Calculated properties

Calculations on the (010) surface of NbW (Cmmm) (6.7 Å film) with DFT (LDA) yield a mean distance to the closest neighbouring atom of 2.720 Å, a distance between the top and bottom atomic planes of the slab of 4.567 Å and a shortest interatomic contact of 2.674 Å.
With PBE0@PBE, we obtain for an isolated sheet of GaInSSe (R3m) (4 layers) (remark: doubtful) an EA of 3.5 eV.
With PBE0@PBE, we obtain for a slab cut parallel to the (110) plane of BaTe (about 10 Å thick, with Sr for the outermost Ba) a theoretical minimum direct band gap of 3.315 eV.
With DFT-PBEsol, we obtain for the (110) surface of TiMg (Pm-3m) (9.4 Å film) a specific surface energy of 1.1 J/m².
Calculations on a neutral germanium-on-silicon antisite (next to 1 C) in Si<sub>3</sub>CGe<sub>2</sub> (Cm) (30-atom cell) with DFT-PBE yield a density of states N(E) averaged over approximately E<sub>F</sub> ± 0.4 eV of 0.095 states/eV per atom.
Calculations on the (0001) surface of alpha-quartz SiO2 (P3221) (5.4 Å film) with DFT (LDA) yield a valence band maximum below the vacuum level of 8.5 eV. In experiments on SiO2 (amorphous), the ionisation energy is 9.4 eV.
With PBE+D3(BJ), we obtain for CrI<sub>3</sub> (P3<sub>1</sub>12) a magnetic moment of 0.8 μ_B/atom. In experiments on CrI3 (P3112), the saturation moment per atom is 0.775 μB.
Calculations on an isolated sheet of SnSSe (C2/m) (2 layers) with r2SCAN+rVV10 yield an EA of 5.3 eV.
Calculations on a neutral Sn vacancy (next to 3 Se and 3 Te) in Sn3Se2Te (P-3m1) (24-atom cell, from the pure elements) with PET-OMat-S (machine-learned potential) yield a ΔE<sub>f</sub> of 0.6 eV.
Calculations on the (100) face of Pd<sub>2</sub>SrAs<sub>2</sub> (I4/mmm) (6.5 Å film) with DFT-PBEsol yield a specific surface energy of 0.9 J/m².
Calculations on a neutral H interstitial in EuO (Fm-3m) (32-atom cell, O-rich) with DFT-PBEsol yield a ΔE<sub>f</sub> of 0.3 eV.
With DFT-r2SCAN, we obtain for the (10-10) face of MoVN<sub>2</sub> (P-3m1) (9.6 Å film) a specific surface energy of 2.3 J/m².